Calculated properties

crystal; symmetry; system; experiment; theory; result
NbRe; Cmmm; -; Nb0.5Re0.5 (alloy, σ, P42/mnm): density = 14.4 g/cm³; r²SCAN; "mass density 14.37 g cm⁻³; energy relative to competing phases 151 meV per atom; cohesive energy E_c 7.19 eV atom⁻¹; electronic density of states at the Fermi level N(E_F) 0.53 per eV per atom"
PtBe7Sn8As16; I-4; -; -; r²SCAN; "mass density 5.53 g cm⁻³; energy relative to competing phases 61 meV per atom; cohesive energy E_c 3.47 eV atom⁻¹; electronic density of states at the Fermi level N(E_F) 0.10 per eV per atom"
Sr2NiGa; Amm2, No. 38; -; -; r²SCAN; "mass density 4.40 g cm⁻³; energy relative to competing phases 69 meV per atom; cohesive energy E_c 3.01 eV atom⁻¹; electronic density of states at the Fermi level N(E_F) 0.67 per eV per atom"
Co2SiO4; Pnma; -; density = 4.702 g/cm³ (olivine, 298 K, X-ray); r²SCAN; "mass density 4.77 g cm⁻³; energy relative to competing phases 47 meV per atom; cohesive energy E_c 5.54 eV atom⁻¹"
M-fergusonite TbNbO4; -; -; -; r2SCAN+rVV10; "mass density 7.11 g cm⁻³; energy relative to competing phases -121 meV per atom"
TiTaOs2; Fm-3m, No. 225; -; -; r2SCAN+rVV10; "mass density 16.67 g cm⁻³; energy relative to competing phases 32 meV per atom; cohesive energy E_c 8.18 eV atom⁻¹; electronic density of states at the Fermi level N(E_F) 0.70 per eV per atom"
Na2TlSb; Fm-3m, No. 225; -; -; r2SCAN+rVV10; "mass density 5.89 g cm⁻³; energy relative to competing phases 10 meV per atom; cohesive energy E_c 2.26 eV atom⁻¹"
double perovskite Ba2MnMoO6; -; -; -; r²SCAN; "mass density 6.32 g cm⁻³; energy relative to competing phases -17 meV per atom; cohesive energy E_c 5.68 eV atom⁻¹"
Sr3Si4; Immm, No. 71; -; -; r²SCAN; "mass density 3.49 g cm⁻³; energy relative to competing phases 14 meV per atom; cohesive energy E_c 3.92 eV atom⁻¹; electronic density of states at the Fermi level N(E_F) 0.52 per eV per atom"
Ge3TeSe2; P3m1, No. 156; -; -; r2SCAN+D4; "mass density 5.63 g cm⁻³; energy relative to competing phases 49 meV per atom"
Sc4GeS2; R-3m, No. 166; -; -; r²SCAN; "mass density 3.73 g cm⁻³; energy relative to competing phases 157 meV per atom; cohesive energy E_c 5.11 eV atom⁻¹; electronic density of states at the Fermi level N(E_F) 0.42 per eV per atom"
Ca7Cu16MgS16; P-3m1; -; -; r2SCANh; "mass density 4.49 g cm⁻³; energy relative to competing phases 10 meV per atom"
ScIr2O6; P2_1/m, No. 11; -; -; r²SCAN; "mass density 8.66 g cm⁻³; energy relative to competing phases 83 meV per atom; cohesive energy E_c 5.55 eV atom⁻¹"
Li2CaAg2; P4/mmm, No. 123; -; -; r²SCAN; "mass density 4.20 g cm⁻³; energy relative to competing phases 23 meV per atom; cohesive energy E_c 2.38 eV atom⁻¹; electronic density of states at the Fermi level N(E_F) 0.38 per eV per atom"
SnSi7; P-43m, No. 215; -; -; r²SCAN; "mass density 3.01 g cm⁻³; energy relative to competing phases 80 meV per atom; cohesive energy E_c 4.41 eV atom⁻¹"
K3AuTe; Pnma; -; -; r²SCAN; "mass density 3.20 g cm⁻³; energy relative to competing phases 130 meV per atom; cohesive energy E_c 2.39 eV atom⁻¹"
Mo2RuB2; Pnnm; -; -; r²SCAN; "mass density 9.49 g cm⁻³; energy relative to competing phases 15 meV per atom; cohesive energy E_c 6.39 eV atom⁻¹; electronic density of states at the Fermi level N(E_F) 0.64 per eV per atom"
LiRh2Ge; Fm-3m, No. 225; -; -; r²SCAN; "mass density 9.42 g cm⁻³; energy relative to competing phases -200 meV per atom; cohesive energy E_c 4.76 eV atom⁻¹; electronic density of states at the Fermi level N(E_F) 0.25 per eV per atom"
Zn7MnHf8F48; R-3; -; -; PBE0; "mass density 4.52 g cm⁻³; energy relative to competing phases 1 meV per atom"
Nb3Ga2; P4/mbm, No. 127; no spin; -; r²SCAN; "mass density 8.30 g cm⁻³; cohesive energy E_c 5.44 eV atom⁻¹; electronic density of states at the Fermi level N(E_F) 0.367 per eV per atom"
Ca2Mn2C2N; C2/m, No. 12; -; -; r²SCAN; "mass density 4.00 g cm⁻³; energy relative to competing phases 68 meV per atom; cohesive energy E_c 4.78 eV atom⁻¹; electronic density of states at the Fermi level N(E_F) 0.14 per eV per atom"
CaAg2Zn9; I41/amd; -; -; r²SCAN; "mass density 7.15 g cm⁻³; energy relative to competing phases 30 meV per atom; cohesive energy E_c 1.92 eV atom⁻¹; electronic density of states at the Fermi level N(E_F) 0.30 per eV per atom"
cubic Ti2C; -; no spin; -; r²SCAN; "mass density 4.47 g cm⁻³; cohesive energy E_c 6.41 eV atom⁻¹; electronic density of states at the Fermi level N(E_F) 0.376 per eV per atom"
Ce5Si3; P63/mcm; -; Ce5Si3 (I4/mcm): density = 6.079 g/cm³ (X-ray); r²SCAN; "mass density 5.96 g cm⁻³; energy relative to competing phases 25 meV per atom; cohesive energy E_c 4.84 eV atom⁻¹; electronic density of states at the Fermi level N(E_F) 1.33 per eV per atom"